r2SCAN+rVV10, from the Fermi surface predicts that H<sub>4</sub>HfTa<sub>2</sub> (I4<sub>1</sub>/a, no. 88) has a directionally averaged Drude plasma energy of 3.75 eV.
r2SCAN+rVV10, from the Fermi surface predicts that CsPd5BiS2 (P4/mmm) has a directionally averaged Drude plasma energy of 3.68 eV.
r2SCAN, from the Fermi surface gives Na<sub>6</sub>SbSn (P-3m1, no. 164) a directionally averaged Drude plasma energy of 2.04 eV.
PBEsol, from the Fermi surface predicts that Hf<sub>3</sub>Ir (I-42m, no. 121) has a directionally averaged Drude plasma energy of 1.92 eV.
r2SCAN, from the Fermi surface gives GeHfRh (Pnma, no. 62) a directionally averaged Drude plasma energy of 3.02 eV.
r2SCAN, from the Fermi surface gives BiTaS2 (P63/mmc) a directionally averaged Drude plasma energy of 5.19 eV.
r2SCAN, from the Fermi surface predicts that SSeTa (P3m1, no. 156) has a directionally averaged Drude plasma energy of 4.60 eV.
r2SCAN+rVV10, from the Fermi surface gives GaGe<sub>2</sub>PtSr<sub>2</sub> (Fmmm, no. 69) a directionally averaged Drude plasma energy of 3.65 eV.
PBE, from the Fermi surface predicts that Nb<sub>2</sub>Pd<sub>2</sub>Zn (I4/mmm, no. 139) has a directionally averaged Drude plasma energy of 4.98 eV.
r2SCAN, from the Fermi surface gives Fe<sub>3</sub>Mn<sub>2</sub>Th (P6mm, no. 183) a directionally averaged Drude plasma energy of 2.15 eV.
r2SCAN, from the Fermi surface gives B<sub>3</sub>Ir<sub>4</sub>Zn (Pmmm, no. 47) a directionally averaged Drude plasma energy of 5.37 eV.
r2SCAN, from the Fermi surface predicts that Sr4InGe3 (Imm2) has a directionally averaged Drude plasma energy of 2.64 eV.
r2SCAN, from the Fermi surface predicts that Ge<sub>2</sub>Rh<sub>2</sub>Th (I4/mmm, no. 139) has a directionally averaged Drude plasma energy of 3.75 eV.
r2SCAN+rVV10, from the Fermi surface gives Pb<sub>4</sub>Se<sub>8</sub>Ta<sub>5</sub>Te<sub>2</sub> (R3m, no. 160) a directionally averaged Drude plasma energy of 3.68 eV.
r2SCAN, from the Fermi surface predicts that S<sub>2</sub>SnTa (P6<sub>3</sub>/mmc, no. 194) has a directionally averaged Drude plasma energy of 4.34 eV.
PBE, from the Fermi surface predicts that RuSb<sub>2</sub>Sc<sub>6</sub> (P-62m, no. 189) has a directionally averaged Drude plasma energy of 2.11 eV.